{"compound": "c-boron phosphide", "system": "substitutional Cu on the B site, charge -2, no free-carrier scattering, 1e20 defects/cm³", "method": "PBEsol (partly with r2SCAN force constants) + T-matrix and Boltzmann transport", "remark": "the same calculation in r2SCAN missed its lab check on dopants that give free carriers; from a small supercell, whose images affect the defect strongly", "mean phonon-defect scattering rate from the mass change alone (1.5 THz) [ns⁻¹]": 0.12, "mean phonon-defect scattering rate from the mass change alone (2 THz) [ns⁻¹]": 0.43, "mean phonon-defect scattering rate from the mass change alone (3 THz) [ns⁻¹]": 3.0, "mean phonon-defect scattering rate from the mass change alone (4 THz) [ns⁻¹]": 18, "mean phonon-defect scattering rate from the mass change alone (6 THz) [ns⁻¹]": 180, "mean phonon-defect scattering rate from the mass change alone (8 THz) [ns⁻¹]": 74}
{"compound": "the reaction CH2CCHC* → CH2CCC* + H* on Co/Si-terminated CoSi2(110)", "method": "optB88-vdW//rev-vdW-DF2", "remark": "not checked against measurements", "reaction energy (each species adsorbed separately) [eV]": 0.56}